HSE gives V_O with added N near the a-HfO₂/a-InGa₃Zn₂O₈ interface (0.7 Å into the amorphous InGa3Zn2O8 from interface 1) (remark: one site in one model; a metastable level; the glass itself may hold the carrier; includes a wider rearrangement of the stack; an unsure charge correction; this method missed its lab check) a thermodynamic transition level ε(+5/+4) relative to the valence band maximum of amorphous InGa₃Zn₂O₈ of 2.67 eV.
TASK predicts that interstitial gallium near the interface between amorphous Al₂O₃ and the underlying amorphous InGa₃Zn₂O₈ (1.3 Å into the amorphous InGa3Zn2O8 from interface 1, bonded to 4 O at charge +3, bonded to 1 Ga + 3 O at charge +1) (remark: one site in one model; includes a wider rearrangement of the stack; the defect moves or rebonds away from this site; not converged with the cell's size; an unsure charge correction; the same calculation in HSE06 missed its lab check) has a thermodynamic transition level ε(+3/+1) relative to the valence band maximum of amorphous InGa₃Zn₂O₈ of 2.57 eV.